DFT results

With r2SCAN, we obtain for Sr2YIrO6 (Fm-3m) an imaginary part of the interband dielectric function at 3 eV of 2.6 and an imaginary part of the interband dielectric function at 5 eV of 0.42.